First-principles data

When Sc6PdIn3 (space group P21/m) is calculated with r2SCAN, the net magnetic moment is 0.00 μB per atom.
When Ba2NiPtN (space group P4/mmm, no. 123) is calculated with r2SCAN, the bulk modulus is 71 GPa.
When SrYAgS3 (space group C2/m, no. 12) is calculated with r2SCAN, the mean Bader basin volume (Ag) is 20.6 Å³, the mean Bader basin volume (Sr) is 18.9 Å³, the mean Bader basin volume (Y) is 14.4 Å³ and the mean Bader basin volume (S) is 28.7 Å³.
We ran r2SCAN on FeZr4S8 (space group C2/m) and found that its resistivity times mean free path along worst axis is 86.8 ×10⁻¹⁶ Ω m².
We ran r2SCAN on TiPtCuAu (space group I-4m2, no. 119) and found that its volume is 14.8 Å³ per atom.
When V2CoIr2CuAl2 (space group P-4m2, no. 115) is calculated with r2SCAN, the mean Bader charge (V) is 1.21 e, the mean Bader charge (Co) is -0.42 e, the mean Bader charge (Ir) is -2.81 e, the mean Bader charge (Cu) is -0.43 e and the mean Bader charge (Al) is 2.03 e.
When C6H12N6O8Pt (space group P21/c, no. 14) is calculated with r2SCAN+rVV10, the electrons per atom (filled shells, N 2p) is 3.8, the band centre from the valence band top (filled shells, N 2p) is -6.29 eV, the electrons per atom (filled shells, H 1s) is 0.4 and the band centre from the valence band top (filled shells, H 1s) is -8.71 eV.
When Pb2(HF2)(PF6)F2 (space group P-1, no. 2) is calculated with r2SCAN+rVV10 shifted to the HSE06 gap, the onset of direct absorption at 1 per μm is 7.23 eV, the computed onset above band gap is 0.26 eV, the onset of direct absorption at 10 per μm is 7.41 eV, the direct absorption at 589 nm is 0.00 per μm and the efficiency of an ideal solar cell 0.5 μm thick by direct absorption is 0.0 %.